First-principles data

Calculations on La14MgIn (P4/mmm) with DFT-r2SCAN yield a net spin moment of 0.00 μ_B/atom.
With DFT-r2SCAN, we obtain for monoclinic copper niobate (P21/c) a net spin moment of 0.00 μ_B/atom.
Calculations on orthorhombic intermetallic BaSr3Pd (Cmc21) with r2SCAN+rVV10 yield a net spin moment of 0.06 μ_B/atom.
With DFT-r2SCAN, we obtain for tetragonal LuMn4P2 (lutetium manganese phosphide) (P42/mnm) a net spin moment of 0.00 μ_B/atom.
With r2SCAN+rVV10, we obtain for tetragonal BaCoSi (barium cobalt silicide) (P4/nmm) a net spin moment of 0.12 μ_B/atom.
With DFT-r2SCAN, we obtain for hexagonal Ba3YRu2O9 (barium yttrium ruthenium oxide) (P63/mmc) a net spin moment of 0.00 μ_B/atom.
Calculations on EuRh2As2 (I4/mmm) with DFT-r2SCAN yield a net spin moment of 0.00 μ_B/atom.
With r2SCAN+U, we obtain for orthorhombic yttrium orthoferrite (Pnma) a net spin moment of 0.00 μ_B/atom.
Calculations on tetragonal YbFe2Ge2 (ytterbium iron germanide) (I4/mmm) with DFT-r2SCAN yield a net spin moment of 1.03 μ_B/atom.
With r2SCAN+U, we obtain for rhombohedral In3VO6 (indium vanadium oxide) (R-3) a net spin moment of 0.20 μ_B/atom.
With r2SCAN+U, we obtain for Ruddlesden–Popper Sr2FeO3F a net spin moment of 0.00 μ_B/atom.
Calculations on hexagonal MnTa4S8 (manganese tantalum sulfide) (P63/mmc) with DFT-r2SCAN yield a net spin moment of 0.30 μ_B/atom.
Calculations on monoclinic Fe2VSe4 (iron vanadium selenide) (C2/m) with DFT-r2SCAN yield a net spin moment of 0.00 μ_B/atom.
Calculations on rhombohedral CaNi4O8 (calcium nickel oxide) (R-3m) with r2SCAN+U yield a net spin moment of 0.00 μ_B/atom.
With r2SCAN+rVV10, we obtain for monoclinic MnTi2Se6 (manganese titanium selenide) (C2/m) a net spin moment of 0.34 μ_B/atom.
Calculations on Magnéli phase V5O9 with DFT-r2SCAN yield a net spin moment of 0.50 μ_B/atom.
With DFT-r2SCAN, we obtain for orthorhombic uranium tetraaluminide (Imma) a net spin moment of 0.00 μ_B/atom.
With DFT-r2SCAN, we obtain for hexagonal V5P3 (vanadium phosphide) (P63/mcm) a net spin moment of 0.01 μ_B/atom.
Calculations on triclinic MgV4O10 (magnesium vanadium oxide) (P-1) with r2SCAN+U yield a net spin moment of 0.13 μ_B/atom.
Calculations on tavorite-type iron fluorosulfate (C2/c) with r2SCAN+U yield a net spin moment of 0.00 μ_B/atom.
With r2SCAN+rVV10, we obtain for monoclinic Eu2Br5 (europium bromide) (P21/m) a net spin moment of 1.86 μ_B/atom.
Calculations on monoclinic BaFe2(SeO3)4 (P2/c) with r2SCAN+U yield a net spin moment of 0.00 μ_B/atom.
Calculations on TiV3O9 (Cc) with r2SCAN+U yield a net spin moment of 0.08 μ_B/atom.
With r2SCAN+rVV10, we obtain for cubic ZnMn2Te4 (zinc manganese telluride) (Fd-3m) a net spin moment of 1.14 μ_B/atom.